Simulation summary

r2SCAN+rVV10 on rescaled rev-vdW-DF2 geometries gives interstitial sulfur just below the titanium (0001) surface (1.9 S atoms/nm², most stable site 2.15 to 4.3 Å deep) (remark: the same calculation in rev-vdW-DF2 missed its lab check on pure metals; magnetic, but relaxed without spin) a ΔE_abs of S vs. gas-phase H₂S − H₂ (negative = exothermic) of -2.49 eV and an energy relative to adsorbed S of 1.24 eV.
r2SCAN+rVV10 on rescaled rev-vdW-DF2 geometries gives S at a subsurface interstitial site of Si-terminated MnP-structured RhSi(011) (axes b < a < c, 1.3 S atoms/nm², most stable site 2.15 to 4.3 Å deep) (remark: the same calculation in rev-vdW-DF2 missed its lab check on pure metals; a whole plane shifted sideways, so it may depend on the slab's size) a ΔE_abs of S vs. gas-phase H₂S − H₂ (negative = exothermic) of 2.99 eV and an energy relative to adsorbed S of 4.03 eV.